DFT results

wurtzite aluminum nitride, O substituting for N neighboring an Al vacancy (ON–VAl), charge +1, spin 3/2, about Cs symmetry, nucleus: Al with 4 N at 1.87 to 1.88 Å, 1.88 Å from the atom with the most spin, mean of 2 alike, the lower in isotropic coupling's size of 2 such by HSE06 (remark: a state with opposed spins is lower; the ground state is unsure; the isotropic part lacks core polarization) => ²⁷Al principal hyperfine constant Aii (smallest in magnitude) -8.64 MHz, intermediate-magnitude principal component of A(²⁷Al) -9.71 MHz, aluminum-27 A-tensor principal value with the largest magnitude -9.82 MHz
sapphire (alumina), Ga substituting for Al (GaAl), charge -1, spin 1/2, about C3 symmetry, nucleus: Al with 6 O at 1.81 to 1.99 Å, 3.67 Å from the atom with the most spin, mean of 3 alike by HSE06 (remark: this charge is never the stable one; the isotropic part lacks core polarization) => ²⁷Al principal hyperfine constant Aii (smallest in magnitude) 8.48 MHz, intermediate-magnitude principal component of A(²⁷Al) 8.92 MHz, aluminum-27 A-tensor principal value with the largest magnitude 9.89 MHz